DFT results

* HgMg$_{2}$F$_{6}$ (P$\bar{3}$1m): r2SCAN, of the electrons alone, at long wavelengths linear birefringence 0.005, refractive index n 1.525
* Ga$_{4}$Ba$_{3}$O$_{9}$ (P$\bar{1}$): r2SCAN0, of the electrons alone, at long wavelengths linear birefringence 0.016, refractive index n 1.726
* SnHgK$_{2}$Se$_{4}$ (I$\bar{4}$2m): HSEsol, of the electrons alone, at long wavelengths linear birefringence 0.436, refractive index n 2.387
* GeSiSe$_{3}$ (P2$_{1}$/c): r2SCAN, of the electrons alone, at long wavelengths linear birefringence 0.361, refractive index n 2.771
* CsCl-type strontium sulfide: PBE0, of the electrons alone, at long wavelengths linear birefringence 0.000, refractive index n 2.241; vs measured: SrS (Fm-3m): refractive index 2.107 (at 589 nm, 298 K)
* HfY$_{2}$O$_{5}$ (Pnma): r2SCAN, of the electrons alone, at long wavelengths linear birefringence 0.049, refractive index n 2.136
* Nb$_{5}$LiK$_{4}$O$_{15}$ (Pm): r2SCANh, of the electrons alone, at long wavelengths linear birefringence 0.162, refractive index n 2.116
* Zn$_{2}$AgF$_{5}$ (Cmcm): r2SCAN0, of the electrons alone, at long wavelengths linear birefringence 0.004, refractive index n 1.532
* Ba$_{3}$CdTa$_{2}$O$_{9}$ (barium cadmium tantalate) (P$\bar{3}$m1): r2SCANh, of the electrons alone, at long wavelengths linear birefringence 0.021, refractive index n 2.049
* ZrY$_{2}$O$_{5}$ (Cmcm): r2SCAN, of the electrons alone, at long wavelengths linear birefringence 0.048, refractive index n 1.908
* monoclinic MoY$_{2}$O$_{6}$: r2SCAN0, of the electrons alone, at long wavelengths linear birefringence 0.066, refractive index n 1.979
* AlSc$_{3}$O$_{6}$ (R$\bar{3}$): HSE06, of the electrons alone, at long wavelengths linear birefringence 0.015, refractive index n 1.934